Computed values

When CsMgAsO₄·6H₂O (space group F-43m, no. 216) is calculated with r2SCAN meta-GGA, the computed bandgap energy is 4.98 eV.